Simulation summary

| compound | system | theory | remark | result |
|---|---|---|---|---|
| adsorbate-free buckled-dimer Si(100)-p(2×2) surface | one impact of a neutral 75 eV Ar atom, normal impact, in-plane distance from the aim point 1.79 Å for outermost-layer Si and 0.84 Å for Si at depth 1.4 Å, sample at 0 K, depths referenced to the topmost host atom, negative outward | r2SCAN molecular dynamics | the slab is thin for this impact; one trajectory, not a mean | instantaneous depth of the bombarding particle 21.9 fs into the trajectory 0.56 Å; instantaneous depth of the bombarding particle 22.8 fs into the trajectory 0.68 Å; instantaneous depth of the bombarding particle 67.4 fs into the trajectory 2.77 Å; instantaneous depth of the bombarding particle 218.9 fs into the trajectory 4.96 Å; instantaneous depth of the bombarding particle 389.9 fs into the trajectory 1.43 Å; instantaneous depth of the bombarding particle 503.9 fs into the trajectory -2.27 Å |
| α-cristobalite SiO2(101) with 4.9 single silanols per nm², after adding 2.5 HCl per nm² | one impact of a neutral 25 eV Ar atom, incident along the normal, aimed at a point 0.1 Å from the highest Si atom, on a line that passes 1.16 Å from H 0.5 Å above the top and 0.81 Å from O 0.1 Å below the top, slab at 0 K, depths below the host's highest atom, negative above it | r2SCAN molecular dynamics | one trajectory, not a mean | instantaneous depth of the bombarding particle 1.2 fs into the trajectory -3.85 Å; instantaneous depth of the bombarding particle 7.1 fs into the trajectory -3.20 Å; instantaneous depth of the bombarding particle 13 fs into the trajectory -2.55 Å; instantaneous depth of the bombarding particle 19 fs into the trajectory -1.91 Å; instantaneous depth of the bombarding particle 26.3 fs into the trajectory -1.19 Å; instantaneous depth of the bombarding particle 27.6 fs into the trajectory -1.08 Å |